First-principles data

PET-OMAD-S+D3(BJ) (machine-learned potential) gives NaLiAl₂Se₄ (space group I4̄, no. 82) (remark: doubtful: it relaxed to a cell whose proportions differ from the given one's by over 8%) an incompressibility of 31 GPa.
PET-OMat-S (machine-learned potential) gives InGa₄P₃NSb (space group Cm, no. 8) an incompressibility of 72 GPa.